Computed values

Compound	Case	Method	Remark	Result
C on O's site near the interface of amorphous HfO2 on amorphous In3GaZn2O8	2.5 Å into the amorphous In3GaZn2O8 from interface 1	r2SCAN meta-GGA	one site in one model; one charge is only metastable; the glass itself may hold the carrier; the same calculation in HSE06 missed its lab check	thermodynamic charge-state transition energy (-1/-2) measured from the valence band top of amorphous In<sub>3</sub>GaZn<sub>2</sub>O<sub>8</sub> 1.52 eV
a-GaZnO (Ga:Zn = 2:1)	O atom (neighbours Ga at 1.83 Å (which has 4 O), Zn at 1.93 Å (4 O), Ga at 2.10 Å (5 O)), defect-free, melt-quenched sample 6, broadened by 1 eV, energy scale aligned to the experimental peak of ZnO	LAK with a full core hole on r2SCAN geometries	not checked against measurements; a learned potential made the glass	oxygen K-edge photoabsorption cross section at peak 1 of 2 0.95 Mb; σ<sub>peak</sub> (O K-edge, 2nd of 2 peaks) 0.89 Mb
As vacancy near the interface of pseudomorphic In<sub>0.5</sub>Ga<sub>0.5</sub>As on InP(001)	In<sub>0.5</sub>Ga<sub>0.5</sub>As side of interface 1, d = 3.7 Å, NN = 2 Ga + 2 In	r2SCAN meta-GGA	one site in one model; not converged with the cell's size; the same calculation in HSE06 missed its lab check	Hubbard U of the defect level, U_eff, with q = 0 as the middle charge state -0.07 eV; Hubbard U of the defect level, U_eff, with q = -1 as the middle charge state 0.43 eV
baddeleyite (zirconia)	N–N defect pair (N<sub>O</sub>–N<sub>O</sub>), charge -1, spin 1/2, on the O site with 4 Zr at a mean 2.21 Å and the O site with 4 Zr at a mean 2.21 Å, about Ci symmetry, nucleus: O with 4 Zr at 2.15 to 2.26 Å, 2.73 Å from the atom with the most spin, mean of 2 alike	PBEsol on HSE06 geometries	this charge is never the stable one	¹⁷O isotropic hyperfine coupling constant -0.75 MHz; uniaxial hyperfine constant b of the oxygen-17 nucleus (A∥ = a + 2b) -1.52 MHz; ¹⁷O C<sub>Q</sub> -0.70 MHz; local spin population from Voronoi analysis 0.008 electrons
the reactant complex of the gas-phase abstraction Pt(CH3)3Cp + Cl → Pt(CH2)(CH3)2Cp + HCl	doublet	ωB97M-V//ωB97X-D3(BJ)	not checked against measurements	enthalpy change from the free reactants at 298 K -110.8 kJ/mol
F-passivated 2×1 Si(100) surface with each dimer atom capped by a single F	one impact of a neutral 5 eV F atom, along the normal, straight-in line passing 1.31 Å from Si (z = −2.5 Å) and 0.63 Å from Si (z = −3.9 Å), z from the top, slab at 0 K, when the projectile feels its largest force	r2SCAN meta-GGA	not checked against measurements; one trajectory, not a mean	potential energy change ΔE<sub>pot</sub> from the resting slab and far-off projectile -0.01 eV
beta-gallium oxide	vacancy–S defect pair (V<sub>O</sub>–S<sub>O</sub>), charge-state-specific ground-state geometry	HSE06 hybrid DFT	not checked against measurements	relaxation volume of the defect with charge 0 6.9 Å³; formation energy sensitivity to equibiaxial tensile strain in the (001) plane for the defect with charge 0, ∂E<sub>form</sub>/∂ε -2 meV/%; strain coefficient of the formation energy for uniaxial stress along [100], tension positive, charge state q = 0 -28 meV/%
gas-phase dissociative ionization e⁻ + SeMe(NHtBu) → SeMe + NHtBu⁺ (rearranged) + 2 e⁻	-	ωB97M-V//ωB97X-D3(BJ)	not checked against measurements	thermochemical onset at 0 K 7.17 eV
amorphous La2Si2O7	one H2 molecule, at one cell's bottleneck, in a ring of 3 La, 2 Si and 5 O atoms, centred 1.97 Å from the nearest atom of the undisturbed glass, closest contact H to O 1.99 Å	r2SCAN+rVV10	not checked against measurements; a learned potential made the glass; bonds of the glass change; the barrier is only a lower bound for its path; a lower path may be missing	permeation barrier (highest point on the lowest-barrier path through the glass, relative to the free gas) 0.84 eV; diffusion barrier (highest point on the lowest-barrier path through the glass, relative to the lowest-energy site) 1.09 eV; ΔE<sub>ZPE</sub> for the barrier to permeation 0.13 eV
reaction Mo(N(CH<sub>3</sub>)<sub>2</sub>)4* → Mo(N(CH<sub>3</sub>)<sub>2</sub>)3* + N(CH<sub>3</sub>)<sub>2</sub>* on Mo(321) precovered with 5.4 Al per nm²	cell cross-section 1.67 nm^2	rev-vdW-DF2	this method missed its lab check on clean surfaces' barriers	transition-state energy relative to the adsorbed reactant 0.14 eV; transition-state energy relative to the gas-phase reactant -2.62 eV
α-germanium	As–Al defect pair (As<sub>Ge</sub>–Al<sub>Ge</sub>), at the measured lattice, charge 0, C3v symmetry, atom: the defect's Al, with 3 Ge and 1 As as neighbours	r2SCAN meta-GGA	-	maximum eigenvalue of the atom's 3×3 on-site Hessian block (all other atoms frozen) 11.5 eV/Å²; middle eigenvalue of the on-site force-constant matrix with all other atoms held fixed 11.5 eV/Å²; minimum principal value of the onsite force-constant tensor Φ<sub>ii</sub> (all other atoms clamped) 9.45 eV/Å²
p(2×1)-O/W(110) (0.5 ML, threefold hollow)	F atom (bonded to 3 W of the surface) of reacted MoF6 (split into F5Mo (on O and W) and F (on W)), coverage 0.88 × 10¹⁴ cm⁻²	r2SCAN on r2SCAN+rVV10 geometries	other products may be lower	F Bader charge (ground state) -0.71 e; Bader charge of F with the core hole (hole charge included) -0.06 e; screening electrons gained by the adsorbate with the core hole (Bader count, which overstates charge transfer) 0.41